Calculated properties

formula & space group & case & theory & result \\
\hline
YSi$_{3}$ & Pm$\bar{3}$m, No. 221 & at 10 GPa & DFT-PBEsol & lowest optical phonon at the zone centre (negative if imaginary) -86.70 cm⁻¹ \\
La$_{2}$CrO$_{4}$ & I4/mmm, No. 139 & - & vdW-DF2 & density of states within about 0.2 eV of the Fermi level 0.386 states/eV per atom; spin polarisation near the Fermi level -59.25 %; largest spin moment on one atom 2.273 μB \\